Simulation summary

Within r2SCAN, Y4Mg3Co in No. 123 is found to have a main component Vzz of the EFG tensor at Co of -0.67 ×10²¹ V/m², a ηQ(Co) of 0.00, a Co quadrupolar coupling constant CQ (absolute value) of 6.82 MHz and a frequency of the uppermost Co NQR line of 1.46 MHz.

ordered Hf0.6Zr0.4 in No. 63 was studied in r2SCAN, where its formation enthalpy equals 0.0 eV/atom.

Mg8Pd2Zn in No. 12 was studied in r2SCAN, where its 4d-projected electron count per Pd site in the occupied bands equals 9.7, its band center ε_4d − EF of occupied Pd states equals -3.31 eV, its 3d-projected electron count per Zn site in the occupied bands equals 10 and its band center ε_3d − EF of occupied Zn states equals -7.46 eV.

Within r2SCAN+rVV10, Li2PbNpBr8 in No. 2 is found to have a formation enthalpy of -1.5 eV/atom.

KHgAs in P63/mmc was studied in r2SCAN+rVV10, where its main component Vzz of the EFG tensor at K equals -0.33 ×10²¹ V/m², its ηQ(K) equals 0.00, its K quadrupolar coupling constant CQ (absolute value) equals 0.485 MHz, its frequency of the uppermost K NQR line equals 0.242 MHz, its main component Vzz of the EFG tensor at As equals -21.5 ×10²¹ V/m² and its ηQ(As) equals 0.00.

Within r2SCAN, NbAuAl2 in No. 123 is found to have a C11 of 249 GPa, a C12 of 128 GPa, a C13 of 104 GPa, a C33 of 231 GPa, a C44 of 71.9 GPa and a C66 of 113 GPa.

Within r2SCAN, ordered Mg0.5Zn0.5O in No. 156 is found to have a modulus of rigidity (G) of 46.4 GPa, an elastic modulus (E) of 125 GPa, a Poisson ratio (ν) of 0.35, a volumetric mass density of 4.28 g/cm³, a bulk modulus −V(∂P/∂V) of 136 GPa and a universal elastic anisotropy (AU) of 0.02.

Within r2SCAN, Na3LuF7 in No. 8 is found to have a calculated energy gap of 0.0 eV.

Within r2SCAN+rVV10, Cm2Se2S in No. 63 is found to have an average Bader volume of Cm of 20.0 Å^3, a mean Se Bader volume of 30.8 Å^3 and a mean S Bader volume of 27.6 Å^3.

Within r2SCAN+rVV10, C16H15IN2 in No. 2 is found to have a nearest-neighbour H–N distance of 1.02 Å, a nearest-neighbour C–H distance of 1.08 Å, a nearest-neighbour C–N distance of 1.35 Å, a first-neighbor distance r(C–C) of 1.36 Å and a nearest-neighbour H–I distance of 2.61 Å.

Within r2SCAN+rVV10, Sr3InN in No. 12 is found to have a N quadrupolar coupling constant CQ (absolute value) of 0.587 MHz and a frequency of the uppermost N NQR line of 0.466 MHz.

Ba2ScVO6 in No. 225 was studied in r2SCAN, where its C11 equals 290 GPa, its C12 equals 102 GPa and its C44 equals 110 GPa.

BaPd5Sn3 in No. 63 was studied in r2SCAN, where its CIE 1976 lightness equals 80, its redness (a*) equals 0.00, its b* coordinate in CIELAB colour space equals 6 and its C*ab equals 6.

Within r2SCAN, TaW2Si6 in No. 21 (remark: metallic, and in good metals electrons carry most of the heat) is found to have a κe (Wiedemann–Franz, 300 K) of 19 W/(m·K), a ratio of bulk modulus to shear modulus of 1.32, a longitudinal sound velocity of 6.80 km/s, a S-wave velocity VS of 4.18 km/s, a vm of 4.61 km/s, a Debye temperature (ΘD) of 574 K and a glass limit of κ_lat of 1.5 W/(m·K).

Within r2SCAN, Hf2FeZn in No. 123 is found to have a CIE 1976 lightness of 73, a redness (a*) of 2, a b* coordinate in CIELAB colour space of -3 and a C*ab of 4.

Sr2HfNbO6 in No. 123 was studied in r2SCAN, where its nearest-neighbour Nb–O distance equals 2.02 Å, its nearest-neighbour Hf–O distance equals 2.04 Å and its nearest-neighbour Sr–O distance equals 2.87 Å.

Within r2SCAN, Sc2Cr4Si3C3 in C2/c is found to have a C11 of 294 GPa, a C12 of 52.7 GPa, a C13 of 55.7 GPa, a C22 of 303 GPa, a C23 of 58.7 GPa and a C33 of 344 GPa.

Within r2SCAN, Ir2Ga3 in No. 164 is found to have a nearest-neighbour Ir–Ga distance of 2.49 Å.

LaYMgGa in No. 216 was studied in r2SCAN, where its real part of the dielectric function at 633 nm equals 2.6 and its dielectric loss factor ε″ at 633 nm wavelength equals 27.

SrCaSmBiO6 in No. 2 was studied in r2SCAN, where its effective electron mass at 6° to the [011] direction equals 0.58 mₑ, its effective electron mass at 25° to the [11−1] direction equals 0.59 mₑ and its electron mass 19° off the a-axis equals 0.79 mₑ.

Within r2SCAN+U, In2CrF6 in No. 2 is found to have a Neel temperature of 2.7 K, a TMF of 4.8 K, a Curie-Weiss temperature θCW of -2.8 K, a bandwidth of spin-wave excitations of 0.84 meV, a maximum spin wave speed c_max of 0.47 km/s and a lowest magnon velocity of 0.08 km/s.

Within r2SCAN+rVV10, BaNi4Bi12 in Im-3 is found to have a 5p-projected electron count per Ba site in the occupied bands of 6.0, a band center ε_5p − EF of occupied Ba states of -14.30 eV, a 3d-projected electron count per Ni site in the occupied bands of 8.9, a band center ε_3d − EF of occupied Ni states of -1.99 eV, a 6s-projected electron count per Bi site in the occupied bands of 1.9 and a band center ε_6s − EF of occupied Bi states of -11.07 eV.

YbBi2 in Cmcm was studied in r2SCAN+rVV10, where its modulus of rigidity (G) equals 21.1 GPa, its elastic modulus (E) equals 55.4 GPa, its Poisson ratio (ν) equals 0.31, its volumetric mass density equals 11.2 g/cm³, its bulk modulus −V(∂P/∂V) equals 48.5 GPa and its universal elastic anisotropy (AU) equals 0.71.

Within r2SCAN+rVV10, C11H21O2P in No. 2 is found to have an atomic volume of 8 Å³/atom.

Ni3PtCu in No. 12 was studied in r2SCAN, where its g(EF) equals 0.90 per eV per atom.

Ti5Ru4Au in No. 123 was studied in r2SCAN, where its DOS at EF with SOC equals 0.45 per eV per atom.

Within r2SCAN shifted to the HSE06 gap, AuRu(SO4)2 in No. 2 is found to have a zero-frequency electronic refractive index of 1.87, an electronic part of the relative permittivity (εel) of 3.50, a real refractive index (589 nm) of 1.94, an optical anisotropy Δn in the long-wavelength limit of 0.158, a birefringence (λ = 589 nm) of 0.221 and a threshold energy for direct absorption of 1 per micrometer of 2.72 eV.

Within r2SCAN, Y4Ag3Au2 in P-3m1 is found to have a ρλ figure of merit along the worst transport axis of 18.0 ×10⁻¹⁶ Ω m².

Within r2SCAN+rVV10, C38H8F20Mo2N2O8 in P-1 is found to have an n-type DOS effective mass of 11 mₑ, a conduction band effective density of states Nc at 300 K of 8.8e+20 cm^-3, an energy difference between the first and second conduction bands of 0.33 eV, an effective mass of holes of 20 mₑ, a m*_DOS,h of 11 mₑ and a valence-band effective DOS at 300 K of 8.8e+20 cm^-3.

Sc3Cu3Ge2Si in No. 189 was studied in r2SCAN, where its Cu quadrupolar coupling constant CQ (absolute value) equals 0.660 MHz, its frequency of the uppermost Cu NQR line equals 0.359 MHz, its main component Vzz of the EFG tensor at Ge equals -6.80 ×10²¹ V/m², its ηQ(Ge) equals 0.00, its Ge quadrupolar coupling constant CQ (absolute value) equals 32.2 MHz and its frequency of the uppermost Ge NQR line equals 5.37 MHz.

CrNiIr6 in P4/mmm was studied in r2SCAN, where its atomic volume equals 14 Å³/atom.

Within r2SCAN, HfGe2 in No. 70 is found to have a plasma frequency of 5.99 eV, a root mean square (RMS) electron velocity on the Fermi surface of 8.73 ×10⁵ m/s, a resistivity–mean free path product (ρλ) of 12.5 ×10⁻¹⁶ Ω m², a plasma frequency along the direction where it is lowest of 5.75 eV, a largest intraband plasma frequency of 6.29 eV and an electrical resistivity times electron mean free path (ρ·λ) for transport along the best axis of 10.7 ×10⁻¹⁶ Ω m².